Computed values

Task: estimate the HSE06 result for Hf on Zr's site in ZrO2 in P42/nmc.
Answer: q_min (lowest stable charge state) 0.00 e

Task: estimate the PBE0-D3(BJ)//ωB97X-D3(BJ) result for the gas-phase dissociative electron attachment e⁻ + SiMe2(OSiMe3) → SiMe2⁻ + OSiMe3 (remark: not checked against measurements).
Answer: reaction threshold energy from thermochemistry at 0 K 4.03 eV

Task: estimate the r2SCAN result for a Si dangling bond (backed by three Si, a model of the Pb1 centre) near the interface of Si(001)/Si₄O₅N₂ interface (1.0 Å into the Si from interface 2, total charge 0, reaction: Si-H → bare Si + H on a nearby anion) (remark: one path at one site in one model; the same calculation in HSE06 missed its lab check).
Answer: forward energy barrier 1.91 eV

Task: estimate the r2SCAN result for a Ga atom (bonded to 4 O; 3.58 Å from the defect) at interstitial H (charge +1; as a hydroxyl; nearest metals Ga at 2.5 Å, Zn at 2.7 Å, In at 2.9 Å, Ga at 3.0 Å and In at 3.0 Å) in amorphous InGaZnO4 of low density (5.24 g/cm³) (remark: such values missed their lab check; a learned potential made the glass).
Answer: ⁷¹Ga quadrupolar coupling constant C_Q 11.8 MHz and asymmetry ηQ of the quadrupole coupling tensor 0.41

Task: estimate the r2SCAN+rVV10 result for acetylacetone (enol) adsorbed on Si0.5Ge0.5(100)-(2×1), with one Cl on each dimer atom (coverage 0.82 per nm², intact) (remark: not checked against measurements; one random arrangement of the alloy).
Answer: energy of adsorption, negative when adsorption is favorable -0.40 eV

Q: What does HSE06 on r2SCAN geometries give for the 102 O atoms in amorphous oxide with a metal composition of In:Ga:Zn = 2:3:1 (defect-free, quenched sample 1) (remark: such values missed their lab check; a learned potential made the glass)?
A: The mean absolute ¹⁷O NQCC (C_Q) over all O nuclei is 4.42 MHz, the mean absolute ¹⁷O C_Q of the 66 OM3 sites (M = metal) is 5.16 MHz and the mean absolute ¹⁷O C_Q of the 35 OM4 sites (M = metal) is 3.01 MHz.

Q: What does r2SCAN+rVV10 give for (cyclopentadienyl)tris(dimethylamido)hafnium adsorbed on a full inhibitor layer of trimethylamine (bound by NMe3 → C3H8N* + ½ H2; 3.2 per nm²), less one molecule per cell, on bare Ru(0001) (1.57 nm² cell)?
A: The minimum interatomic distance between H of the adsorbed molecule and Ru of the substrate surface is 2.25 Å, the Hf height of the precursor above the pristine layer's top heavy atom is 2.7 Å and the Bader net charge of the adsorbate is -0.04 e.

Task: estimate the r2SCAN molecular dynamics result for the recoil ejection of O from the surface of rearranged form of bare monoclinic HfO2(001) (kick along the outward normal to the O atom, which has 2 O-Hf bonds to the surface and is outermost, 1.06 nm² cell at 0 K, one trajectory after a recoil of 10.43 eV).
Answer: pull-back force on O at 68.89 fs 0.28 eV/Å